Within HSE06-D3(BJ)//r²SCAN+rVV10, the reaction C5HF6O2* + H* → Hhfac at a full inhibitor layer of hexafluoroacetylacetone (enol) (bound by Hhfac + OH* → C5HO2F6* + H2O; 0.7 per nm²) on methyl-functionalized amorphous SiO₂ (model of SiOCH) with 2.8 Si-CH₃/nm² and 1.4 OH/nm² (1.45 nm² surface unit cell) (remark: r2SCAN+rVV10 missed its lab check on layers' densities and losses; from a constrained structure, not a true saddle; one patch of a glass that a learned potential made; the products lie above the transition state; the saddle may be that of another motion; the slab may have a lower form) is found to have an activation barrier of 3.96 eV.

Within RPBE//r²SCAN+rVV10, the reaction SiCl4(g) → SiCl3* + Cl* (dissociative adsorption; the two halves go to the two atoms of one dimer) at whichever two nearby dimer atoms give the lowest path (bare Si and bare Si) on clean Si(001)-(2×1) surface (surface cell area 2.36 nm²) (remark: r2SCAN+rVV10 missed its lab check on barriers) is found to have an activation energy from the adsorbed state of 0.32 eV, a transition state energy with respect to the isolated reactants of 0.57 eV, an activation energy of the reverse reaction of 2.18 eV and an E_a,overall (largest energy increase from any state to a later one) of 0.57 eV.